Simulation summary

| Crystal | Space group | Case | Method | Remark | Result |
|---|---|---|---|---|---|
| an adlayer of NH3 on Ir(111) | - | 1.03 nm² cell | optB88-vdW//rev-vdW-DF2 | - | average adsorption energy per adsorbate at a coverage of 1.0 nm⁻² (negative if bound) -1.28 eV; average adsorption energy per adsorbate at a coverage of 1.9 nm⁻² (negative if bound) -1.17 eV; average adsorption energy per adsorbate at a coverage of 2.9 nm⁻² (negative if bound) -1.08 eV; average adsorption energy per adsorbate at a coverage of 3.9 nm⁻² (negative if bound) -1.01 eV; average adsorption energy per adsorbate at a coverage of 4.8 nm⁻² (negative if bound) -0.85 eV; average adsorption energy per adsorbate at a coverage of 5.8 nm⁻² (negative if bound) -0.77 eV |
| amorphous phase of In-Ga-Zn-O with 4:2:3 cation stoichiometry | - | In atom (bonded to 5 O at 1.99 to 2.31 Å), pristine structure from quench run 5 | HSE06 on r²SCAN geometries | such values missed their lab check, which had only other elements; a learned potential made the glass | ¹¹⁵In quadrupolar coupling constant C_Q -238 MHz |
| gas-phase silylation MoO2(acac)2 + SiH4 → MoO2(SiH3)(acac) + Hacac | - | Hacac: acetylacetone (enol), acac: acetylacetonate | ωB97X-D3(BJ) | a species has a lower, rearranged form | Mo–Si internuclear separation for the new bond in the first-listed product 2.55 Å; Mayer bond index for the Mo-Si bond formed in the first product 0.94; charge on Mo in the first product from Hirshfeld population analysis 0.80 e |
| hydroxylated monoclinic ZrO2(-111), with 4.5 bridging OH per nm² | - | reaction O-Zr(NMe2)3* + O3 → O-Zr(NMe2)2(NMeCH2-OOOH)* (oxidant's insertion; following O-H* + Zr(NMe2)4 → O-Zr(NMe2)3* + HNMe2; the grafted Zr is bonded to two O of the surface), 1.33 nm² cell | RPBE//r²SCAN+rVV10 | not checked against measurements; a higher saddle may lie on the way; a lower path may exist; an electron probably moves on adsorption; one determinant describes ozone poorly; the surface has already gained unpaired spins | surface reaction barrier from the adsorbed reactant, E_act 0.51 eV |
| surface obtained by adding 1.5 Cl atoms per nm² to bare Cu(111) | - | recoil ejection of Cl from the surface, outermost Cl atom with 3 Cl-Cu bonds to the surface, 3.672 eV recoil along the outward surface normal, 0.66 nm² cell, 0 K, single trajectory | r²SCAN molecular dynamics | - | potential energy gained by the system at time 13.45 fs 0.65 eV; potential energy gained by the system at time 25.25 fs 1.40 eV; potential energy gained by the system at time 42.32 fs 2.17 eV; potential energy gained by the system at time 64.02 fs 2.73 eV; potential energy gained by the system at time 85.92 fs 3.02 eV |
| ZnInGaO4 | #160 | beryllium incorporated on the gallium sublattice, Δμi = 0 for all elements, relative to the elemental phases | r²SCAN with HSE06 band edges | not checked against measurements | formation energy ΔEf with the Fermi level at the center of the bandgap 0.84 eV; lowest-formation-energy charge state at midgap -1 e |
| CHOH(ads) → CH(ads) + OH(ads) on γ-TiAl(110) with Al termination | - | - | rev-vdW-DF2 | not checked against measurements | energy change of the surface reaction, each species adsorbed on its own -2.08 eV |
| (0001)-oriented ruthenium with a clean surface | - | etch step CH3Cl(g) → CH3 (on 3 Ru) + Cl (on 3 Ru) (CH3Cl breaking its C-Cl bond), lateral cell area of 1.01 nm² | rev-vdW-DF2//r²SCAN+rVV10 | not checked against measurements | adsorption energy before reaction (negative if bound) -0.64 eV; energy of reaction, separated reactants to product -2.52 eV |
| aqueous conversion of [Ba(HO2)(OH)(H2O)6] (distorted dodecahedral, singlet, ligand bound by 1 O, protonated at O) to [Ba(HO2)(OH)(H2O)5] (capped trigonal prismatic, singlet, ligand bound by 1 O, protonated at O) | - | balanced by liquid water; ligand, in any protonation state: peroxide | LC-ωPBE-D3(BJ)/SMD//B3LYP-D4 with no outer waters | not checked against measurements | ΔG⦵ at 25 °C 4.7 kJ mol⁻¹ |
| C2H2 adsorbate on a Mo/Si-terminated (110) slab of tetragonal MoSi2 | - | - | rev-vdW-DF2 | this method missed its lab check on binding energies | ΔG_ads (harmonic approximation, 200 °C, 10 Pa) -1.82 eV; ΔG_ads (harmonic approximation, 300 °C, 10 Pa) -1.55 eV; ΔG_ads (harmonic approximation, 400 °C, 10 Pa) -1.29 eV |
| polar o-phase (Pca21) HfO2 (110) film with 4 layers of metal ions and vacuum on both sides | - | polar c axis, bare surfaces | r²SCAN+rVV10 | not checked against measurements | layer-resolved ECoN averaged over both slab faces, cation layer 1 from the surface 5.3; layer-resolved ECoN averaged over both slab faces, cation layer 2 from the surface 6.6 |
| wurtzite GaN | #186 | palladium incorporated on the gallium sublattice, total spin moment of 3 μB in the 0 charge state and 2 μB in the -1 charge state | DD-r²SCAN | such barriers missed their lab check, and real ones can be far lower | non-radiative electron-capture barrier by Marcus theory, starting from charge state 0 0.47 eV; classical hole trapping barrier from configuration-coordinate potential energy curves, defect charge -1 before capture 2.03 eV; Marcus-theory energy barrier to hole capture, initial charge -1 1.61 eV |
| IrO2 | #136 | F at a vacancy trap on the O sublattice, F coordinated by 3 Ir and 1 O | r²SCAN | - | smallest ħω of the three localized F modes in a rigid host lattice 23 meV; second-lowest of the three local vibrational mode energies of F (host atoms fixed) 56 meV; highest vibrational mode energy ħω of F (host atoms fixed) 67 meV |
| gas-phase dissociative ionization e⁻ + EtCOMe → CH3CHC(O)CH3⁺ (rearranged) + H + 2 e⁻ | - | parent molecule: 2-butanone | PBE0-D3(BJ)//ωB97X-D3(BJ) | - | thermodynamic threshold (T = 0 K) 10.66 eV |
| Cl substituting for Ti at the coincidence interface of C54 TiSi2(001) with Ru(0001) | - | 1 solute atom per 0.79 nm², 1:3 surface cell match, 29.9° rotation, Ru strained by 2% and 1.4%, a < b < c setting | RPBE | the same calculation in r2SCAN missed its lab check; an idealized interface, with no sites tried inside the Ru; the conductor would break within itself first | change in Griffith work of interfacial separation per solute atom (Rice-Wang, negative if embrittling), solute on the ruthenium fracture surface -5.09 eV |
| B2 ScCd | #221 | structure optimized with r2SCAN | r²SCAN | - | average carrier speed at the Fermi level 4.67 ×10⁵ m/s |
| gas-phase dissociation InMe2(SiCl3)⁻ → InMe(SiCl3) + CH3⁻ | - | - | ωB97M-V//ωB97X-D3(BJ) | not checked against measurements | energy change on dissociation at 0 K 3.95 eV |
| third transition state (TS3) in the mechanism by which HF breaks the Si–N bond of Si(CH3)(NH2)2-NHSiH3 (a cluster representing SiCN) in water | - | 3 further explicit waters, etchant at 1 mol/L, associative path; at this point: 2 H transfers | ωB97M-V/SMD//B3LYP-D4 | - | Wiberg bond order (WBO) of the silicon–nitrogen bond to the leaving group 0.78; intrinsic atomic orbital partial charge on the central silicon atom 1.68 e; leaving-nitrogen IAO charge -1.17 e |
| fluorine substituting for oxygen in amorphous indium zinc oxide with In:Zn = 5:1 | - | site: O, original bonds: O–Zn 1.87 Å, O–Zn 1.91 Å, O–In 2.03 Å | HISS | a learned potential made the glass; not checked against measurements; one site in one model | reaction energy ΔE for V_O (charge 0) + ½F2 → filled site (charge +1) with EF at the conduction band minimum (negative if favourable) -4.90 eV; reaction energy ΔE for V_O (charge +2) + ½F2 → filled site (charge +1) with EF at the conduction band minimum (negative if favourable) -5.13 eV |
| isolated Li⁰–Ga⁰ atom pair | - | lowest electronic state found, relative to the separated-atom limit | scalar-relativistic MP2 | not checked against measurements | pair potential V(r) at r = 0.7 Å 75.87 eV; pair potential V(r) at r = 0.8 Å 46.75 eV; pair potential V(r) at r = 0.9 Å 30.01 eV; pair potential V(r) at r = 1 Å 20.06 eV; pair potential V(r) at r = 1.1 Å 13.84 eV; pair potential V(r) at r = 1.2 Å 9.733 eV |
| gaseous Mo(SiH3)2Br4 | - | - | ωB97X-D3(BJ) | - | dipole moment μ 0.22 D |
| regular network O atom close to the interface of amorphous HfO2 on amorphous In2O3 | - | 1.3 Å into the amorphous In2O3 from interface 1, total charge +1, reaction: O-H → H on another O, sought towards the channel's middle | r²SCAN | one path at one site in one model; only H's modes are counted; not checked against measurements | ΔZPE of the forward barrier for H -0.133 eV; ΔZPE of the forward barrier for D -0.094 eV; ZPE correction to the reverse activation energy (H) -0.136 eV; zero-point shift of the backward barrier, ²H -0.096 eV; ΔZPE of reaction for H 0.003 eV; ZPE correction to ΔE_rxn with D in place of H 0.002 eV |
| a-Si3N4 slab terminated by NH2 (4.3 nm⁻²) and NH (4.3 nm⁻²) | - | reaction N-H* + HfCp(NMe2)3 → N-Hf(C5H5)(NMe2)2* + HNMe2 (HfCp(NMe2)3 = (cyclopentadienyl)tris(dimethylamido)hafnium) at a full inhibitor layer of benzenethiol (bound by PhSH + NH2* → C6H5S* + NH3; 3.4 per nm²), less one molecule per cell,, lateral cell area: 1.16 nm² | r²SCAN+rVV10 | one patch of a glass that a learned potential made; the slab has a lower form | shorter reacting H–N bond distance at the saddle point 1.10 Å; TS H···N distance, longer reacting contact 1.61 Å; shorter reacting Hf–N bond distance at the saddle point 2.20 Å; TS Hf···N distance, longer reacting contact 2.86 Å |
| densified vitreous SiO2 | - | one NH3 molecule, diffusion bottleneck of a single cell, in an Si8O8 ring, centered 1.9 Å from the closest atom of the guest-free glass, closest contact d(H–O) = 1.99 Å | rev-vdW-DF2 on r²SCAN+rVV10 geometries | not checked against measurements; the glass is a bond-switching model | ETS − E_gas for permeation (TS: highest point of the easiest path through the glass, gas: free-gas reference state) 0.88 eV; bottleneck energy of the easiest diffusion path through the glass, relative to the most stable site 1.38 eV |